When the reaction SiH3CH3* → SiH2CH3* + H* on Si-terminated HfSi(210) (axes b < c < a) is calculated with rev-vdW-DF2, the silicon-hydrogen distance in the activated complex (bond being broken) is 1.87 Å, the TS imaginary mode frequency with a frozen slab (absolute value) is 358 cm⁻¹, the Q_ads^TS (Bader, net) is -0.73 e and the ZPE correction to Ea,fwd is -0.07 eV.
When SiI3CH2CHCH2(a) → SiI2CH2CHCH2(a) + I(a) on NiSi(111)-Ni/Si is calculated with harmonic transition-state theory on RPBE//rev-vdW-DF2, the 200 °C forward rate constant, log10(k/s⁻¹) is 5.6, the 300 °C forward rate constant, log10(k/s⁻¹) is 6.9, the 400 °C forward rate constant, log10(k/s⁻¹) is 7.7, the log10 of the reverse rate coefficient in s⁻¹ per surface site at 300 °C, for unit coverages of the reacting species is -6.3 and the log10 of the reaction probability per incident gas molecule at 300 °C is -10.0.
We ran r2SCAN+rVV10 on the reaction Si-O + H2O → Si-OH + H-O of one molecule with one Si-O bond in Si4O5N2 glass (for a single site chosen for its low-energy product, bond length 1.67 Å, the Si under attack bound to 3 O and 1 N and the departing O to 2 Si at 91° to that bond) (remark: a learned potential made the glass; the highest of 3 saddles; rough, as the saddle's unstable mode wasn't resolved) and found that its zero-point correction to ETS, with the free gas and the empty glass as reference is 0.11 eV.
We ran r2SCAN ΔSCF on r2SCAN+rVV10 geometries on an O atom (in a molecule with no bond to the surface; bonded to H and C; accepting an H bond from O, donating an H bond to O) of intact adsorbed iPrOH on Si(100)-(2×1), with one OH and one H on each dimer, and every OH on the same side of the row (coverage 0.85 per nm²) and found that its O 1s binding energy (referenced to the vacuum level of the adsorbate-free surface, calibrated to one measured line) is 536.99 eV.